DFT results

Within DFT (r2SCAN), a substitutional In impurity at the Ge site (next to 2 Ir and 2 Ni) in La2Ni3IrGe4 (lanthanum nickel iridium germanide) (Cmm2) (1 in 12) is found to have a lattice constant a of 6.026 Å, a lattice constant b of 6.036 Å, a lattice constant c of 9.808 Å, a mean distance from the doped site to its 4 nearest neighbours of 2.616 Å and a change in volume per atom of 1.285 %.
Within DFT (r2SCAN), tantalum digermanide (P3_212) is found to have a lattice constant a of 4.971 Å and a lattice constant c of 6.742 Å.
the Ni-Ag-Bi compound NiAgBi2 (P-3m1) was studied in DFT (r2SCAN), where its lattice constant a equals 4.299 Å, its lattice constant c equals 5.642 Å, its density equals 10.75 g/cm³, its mean distance to the nearest neighbour equals 2.757 Å and its shortest distance between two atoms equals 2.736 Å.
Ga4C3 (C2/m) was studied in DFT (r2SCAN) (remark: doubtful: two programs disagree under PBEsol), where its lattice constant a equals 5.846 Å, its mean distance to the nearest neighbour equals 2.010 Å and its mean distance from Ga to its 4 nearest neighbours equals 2.118 Å.
potassium bismuth sulfide (P-3m1) was studied in DFT (r2SCAN), where its lattice constant a equals 4.096 Å, its lattice constant c equals 7.591 Å, its density equals 4.701 g/cm³, its mean distance to the nearest neighbour equals 2.948 Å and its shortest distance between two atoms equals 2.854 Å.
A substitutional Al impurity at the B site in dinickel boride (I4/mcm) (25% Al) was studied in DFT (r2SCAN), where its lattice constant a equals 5.069 Å, its lattice constant c equals 4.353 Å, its mean distance from the doped site to its 10 nearest neighbours equals 2.270 Å and its change in volume per atom equals 9.334 %.
Within DFT (r2SCAN), CrPt2Pd (P4/mmm) is found to have a lattice constant a of 3.894 Å and a lattice constant c of 3.886 Å.
Within DFT (r2SCAN), the Y-Ni-Au compound YNiAu (P2_1/c) is found to have a lattice constant a of 6.095 Å, a lattice constant b of 5.313 Å and a lattice constant c of 7.432 Å.
Pb substituting for In in MgIn2SnAs4 (I-42m) (1 in 10) was studied in DFT (r2SCAN), where its lattice constant a equals 6.124 Å, its lattice constant c equals 12.12 Å, its mean distance from the doped site to its 4 nearest neighbours equals 2.794 Å and its change in volume per atom equals 1.252 %.
mixed-valence perovskite CsAuBr3 was studied in DFT (r2SCAN), where its lattice constant a equals 7.794 Å, its lattice constant c equals 11.48 Å, its density equals 5.425 g/cm³, its mean distance to the nearest neighbour equals 2.762 Å and its shortest distance between two atoms equals 2.442 Å. Measurements on it find a = 7.759, c = 11.308 Å (tetragonal distorted perovskite, powder X-ray diffraction).
InAlS3 (Cmc21) was studied in HSE06+D3, where its lattice constant a equals 3.754 Å, its lattice constant b equals 19.55 Å, its lattice constant c equals 6.127 Å, its density equals 3.515 g/cm³, its mean distance to the nearest neighbour equals 2.306 Å and its mean spacing of the layers equals 9.774 Å.
Rb2MoO2S2 (C2/c) was studied in hybrid DFT (HSE06), where its lattice constant a equals 11.92 Å, its lattice constant b equals 7.350 Å, its lattice constant c equals 10.34 Å, its density equals 3.187 g/cm³, its mean distance to the nearest neighbour equals 2.220 Å and its β of the conventional cell equals 123.4 °.